Computed values

| compound | space group | case | functional | remark | surface energy [J/m²] |
|---|---|---|---|---|---|
| hexagonal Ag3Pd | P-6m2 | (11-20) surface plane, 5.6 Å thick film | PBEsol | - | 1.37 |
| C54 TiSi2 | Fddd | (001) surface plane, 12.8 Å thick film | PET-OMat-S (machine-learned potential) | - | 1.71 |
| γ-CuTi | P4/nmm | (100) surface plane, 10.9 Å thick film | PW91 | - | 2.24 |
| trigonal Sn2CdAu | P-3m1 | (10-10) surface plane, 7.8 Å thick film | PBE | doubtful: it includes the strain energy of another functional's geometry | 0.53 |
| orthorhombic ordered TaAs0.5P0.5 | Imm2 | (010) surface plane, 6.8 Å thick film | r2SCAN | doubtful: it includes the strain energy of another functional's geometry | 2.62 |
| β-AlNi | - | (110) surface plane, 10.2 Å thick film | PBEsol | doubtful: it includes the strain energy of another functional's geometry | 1.85 |
| orthorhombic ordered Ge0.5Si0.5O2 | Cmmm | (100) surface plane, 15.3 Å thick film | PBEsol | doubtful: it includes the strain energy of another functional's geometry | 1.30 |
| AlN | F-43m | (110) surface, 4.6 Å film | LDA | - | 2.70 |